formula	system	method	remark	result
the reaction acac* + NH3* → Hacac* + NH2* on Mo(321)	Hacac: acetylacetone (enol), acac: acetylacetonate	r2SCAN+rVV10//rev-vdW-DF2	not checked against measurements	ΔE of reaction with adsorbates at infinite separation -0.10 eV
clean (0001) surface of ruthenium	reaction HfCp(NMe2)3 → Hf(C5H5)(NMe2)2* + NMe2* (HfCp(NMe2)3 = (cyclopentadienyl)tris(dimethylamido)hafnium) at a full inhibitor layer of 1,3-dimethylimidazol-2-ylidene (bound by IMe → C5H7N2* + ½ H2; 3.8 per nm²), less one molecule per cell,, surface cell area 1.57 nm²	rev-vdW-DF2//r2SCAN+rVV10	not checked against measurements; a product has no bond to the surface, and might desorb	E(adsorbed products) − E(separated reactants) 1.04 eV
the reaction IrF2* → IrF* + F* on Al/Ir-terminated IrAl(110)	-	r2SCAN+rVV10//rev-vdW-DF2	this method puts whole depositions too far uphill	ΔE of reaction with adsorbates at infinite separation -0.38 eV
F loss from MoF6* to give MoF5* and F* on the Si-terminated (112) facet of tetragonal-phase MoSi2 already covered by 9.7 F adatoms per nm²	supercell area of 1.24 nm²	optB88-vdW//rev-vdW-DF2	this method puts whole depositions too far uphill; the surface itself rearranges; the layer rearranges into a higher form than its reference, and a lower one may exist; an adsorbed state may be short-lived; it may split as it lands; may include a further rebuilding of the surface	ΔE of reaction with adsorbates at infinite separation 0.07 eV
H/Si(100)-(2×1) at one H per dimer atom	reaction Si-H* + HfI4 → Si-HfI3* + HI, surface cell area 1.18 nm²	HSE06-D3(BJ)//r2SCAN+rVV10	not checked against measurements	E(adsorbed products) − E(separated reactants) 0.33 eV; overall reaction energy, separated reactants to separated products 0.86 eV; ΔE_des (gaseous product) 0.53 eV
amorphous SiO2 with 4.1 OH per nm²	reaction [C2H3O2]* + Ru(chd)(CO)3 → [C2H3O2]Ru(chd)(CO)2* + CO (Ru(chd)(CO)3 = tricarbonyl(1,3-cyclohexadiene)ruthenium) at a full inhibitor layer of acetic acid (bound by AcOH + OH* → C2H3O2* + H2O; 3.4 per nm²), 1.45 nm² cell	r2SCAN+rVV10	not checked against measurements; one patch of a glass that a learned potential made; the slab has a lower form	E(adsorbed products) − E(separated reactants) 0.58 eV; overall reaction energy, separated reactants to separated products 0.91 eV
bare TiN(100)	reaction [C4H7O]* + HfCl4 → Cl* + [C4H7O]HfCl3* at a full inhibitor layer of butanal (bound by butanal → C4H7O* + ½ H2; 5.6 per nm²), 1.78 nm² cell	rev-vdW-DF2//r2SCAN+rVV10	not checked against measurements; in the adsorbed product the ligand only bridges to the surface	E(adsorbed products) − E(separated reactants) 0.34 eV
loss of one H atom from adsorbed CH4 to the surface, forming CH3* and H*, on Si-terminated TiSi2 (C54) (111)	-	RPBE//rev-vdW-DF2	not checked against measurements	ΔE of reaction with adsorbates at infinite separation 0.47 eV